At the r²SCAN + SOC level, La3AsSe6 in Cmc21, no. 36 shows a valence spin splitting of 3 meV and a conduction spin splitting of 12 meV.
At the r²SCAN + SOC level, SrScSi4N7 in P63mc, no. 186 shows a valence spin splitting of 0.00 meV and a conduction spin splitting of 0.00 meV.
At the r²SCAN + SOC level, C5H5Cl2N3 in Iba2, no. 45 shows a valence spin splitting of 0.00 meV and a conduction spin splitting of 0.00 meV.
According to r²SCAN + SOC, KPaN2 in R-3m, no. 166 has a valence spin splitting of 0.00 meV, a valence spin splitting coefficient α of 0.00 eV Å, a conduction spin splitting of 0.00 meV and a conduction spin splitting coefficient α of 0.00 eV Å.
At the r²SCAN + SOC level, Zn3TeO6 (trizinc tellurate) in R-3, no. 148 shows a valence spin splitting of 0.00 meV, a valence spin splitting coefficient α of 0.00 eV Å, a conduction spin splitting of 0.00 meV and a conduction spin splitting coefficient α of 0.00 eV Å.
According to r²SCAN + SOC, C10H20N4O3 in P-1 has a valence spin splitting of 0.00 meV, a valence spin splitting coefficient α of 0.00 eV Å, a conduction spin splitting of 0.00 meV and a conduction spin splitting coefficient α of 0.00 eV Å.
According to r²SCAN + SOC, C5H9NO in P21/c has a valence spin splitting of 0.00 meV, a valence spin splitting coefficient α of 0.00 eV Å, a conduction spin splitting of 0.00 meV and a conduction spin splitting coefficient α of 0.00 eV Å.
According to r²SCAN + SOC, GaTe (gallium monotelluride) in C2/m, no. 12 has a valence spin splitting of 0.00 meV, a valence spin splitting coefficient α of 0.00 eV Å, a conduction spin splitting of 0.00 meV and a conduction spin splitting coefficient α of 0.00 eV Å.
According to r²SCAN + SOC, Cs3SrZn2F9 in P-3m1, no. 164 has a valence spin splitting of 0.00 meV, a valence spin splitting coefficient α of 0.00 eV Å, a conduction spin splitting of 0.00 meV and a conduction spin splitting coefficient α of 0.00 eV Å.
According to r²SCAN + SOC, CuP4S3Br in P-1, no. 2 has a valence spin splitting of 0.00 meV, a valence spin splitting coefficient α of 0.00 eV Å, a conduction spin splitting of 0.00 meV and a conduction spin splitting coefficient α of 0.00 eV Å.
According to r²SCAN + SOC, Cs2Pd3(P2O7)2 in Cmc21, no. 36 has a valence spin splitting of 7 meV, a valence spin splitting coefficient α of 0.05 eV Å and a conduction spin splitting of 5 meV.
According to r²SCAN + SOC, Fr3KPo2 in P-4m2, no. 115 has a valence spin splitting of 7 meV, a valence spin splitting coefficient α of 0.09 eV Å and a conduction spin splitting of 0.00 meV.
At the r²SCAN + SOC level, K2RaSnPo4 in I-42m shows a valence spin splitting of 3 meV, a valence spin splitting coefficient α of 0.18 eV Å, a conduction spin splitting of 1 meV and a conduction spin splitting coefficient α of 0.08 eV Å.
At the r²SCAN + SOC level, ZnSeO3 (zinc selenite) in Pbca, no. 61 shows a valence spin splitting of 0.00 meV, a valence spin splitting coefficient α of 0.00 eV Å, a conduction spin splitting of 0.00 meV and a conduction spin splitting coefficient α of 0.00 eV Å.
According to r²SCAN + SOC, C12H17NS in P21, no. 4 has a valence spin splitting of 0.00 meV and a conduction spin splitting of 0.00 meV.
At the r²SCAN + SOC level, Sr4As2O in P21/m, no. 11 shows a valence spin splitting of 0.00 meV, a valence spin splitting coefficient α of 0.00 eV Å, a conduction spin splitting of 0.00 meV and a conduction spin splitting coefficient α of 0.00 eV Å.
At the r²SCAN + SOC level, LiAgBr2 in P3m1, no. 156 shows a valence spin splitting of 0.00 meV, a conduction spin splitting of 0.00 meV and a conduction spin splitting coefficient α of 0.07 eV Å.
According to r²SCAN + SOC, Ba3SnAs4 in Pnma has a valence spin splitting of 0.00 meV, a valence spin splitting coefficient α of 0.00 eV Å, a conduction spin splitting of 0.00 meV and a conduction spin splitting coefficient α of 0.00 eV Å.
According to r²SCAN + SOC, Bi2ZnTiO6 (bismuth zinc titanate) in P4mm, no. 99 has a valence spin splitting of 0.00 meV, a conduction spin splitting of 20 meV and a conduction spin splitting coefficient α of 0.39 eV Å.
According to r²SCAN + SOC, Ba3Sn2As4 in P21/c, no. 14 has a valence spin splitting of 0.00 meV, a valence spin splitting coefficient α of 0.00 eV Å, a conduction spin splitting of 0.00 meV and a conduction spin splitting coefficient α of 0.00 eV Å.
At the r²SCAN + SOC level, Ac3ScRh2O9 in P-3m1, no. 164 shows a valence spin splitting of 0.00 meV, a valence spin splitting coefficient α of 0.00 eV Å, a conduction spin splitting of 0.00 meV and a conduction spin splitting coefficient α of 0.00 eV Å.
According to r²SCAN + SOC, wolframite indium orthotantalate has a valence spin splitting of 0.00 meV, a valence spin splitting coefficient α of 0.00 eV Å, a conduction spin splitting of 0.00 meV and a conduction spin splitting coefficient α of 0.00 eV Å.
According to r²SCAN + SOC, In7AlSb8 in F-43m, no. 216 has a valence spin splitting of 0.00 meV and a conduction spin splitting of 0.00 meV.
At the r²SCAN + SOC level, KNaSrBr4 in Imma, no. 74 shows a valence spin splitting of 0.00 meV, a valence spin splitting coefficient α of 0.00 eV Å, a conduction spin splitting of 0.00 meV and a conduction spin splitting coefficient α of 0.00 eV Å.
At the r²SCAN + SOC level, C18H14ClNO2 in P21, no. 4 shows a valence spin splitting of 1 meV and a conduction spin splitting of 0.00 meV.
At the r²SCAN + SOC level, Rb3I2Br in Immm, no. 71 shows a valence spin splitting of 0.00 meV, a valence spin splitting coefficient α of 0.00 eV Å, a conduction spin splitting of 0.00 meV and a conduction spin splitting coefficient α of 0.00 eV Å.
At the r²SCAN + SOC level, CaPb2Br6 in R-3m, no. 166 shows a valence spin splitting of 0.00 meV, a valence spin splitting coefficient α of 0.00 eV Å, a conduction spin splitting of 0.00 meV and a conduction spin splitting coefficient α of 0.00 eV Å.
At the r²SCAN + SOC level, TlPbSCl in P3m1, no. 156 shows a valence spin splitting of 11 meV, a valence spin splitting coefficient α of 0.23 eV Å and a conduction spin splitting of 410 meV.
At the r²SCAN + SOC level, C15H12N4S in P-1, no. 2 shows a valence spin splitting of 0.00 meV, a valence spin splitting coefficient α of 0.00 eV Å, a conduction spin splitting of 0.00 meV and a conduction spin splitting coefficient α of 0.00 eV Å.
According to r²SCAN + SOC, RbGe3TaO9 in P-6c2 has a valence spin splitting of 0.00 meV and a conduction spin splitting of 0.00 meV.
At the r²SCAN + SOC level, BaSrZnO3 in Cmcm shows a valence spin splitting of 0.00 meV, a valence spin splitting coefficient α of 0.00 eV Å, a conduction spin splitting of 0.00 meV and a conduction spin splitting coefficient α of 0.00 eV Å.
According to r²SCAN + SOC, Zn2PtO4 in Imma, no. 74 has a valence spin splitting of 0.00 meV, a valence spin splitting coefficient α of 0.00 eV Å, a conduction spin splitting of 0.00 meV and a conduction spin splitting coefficient α of 0.00 eV Å.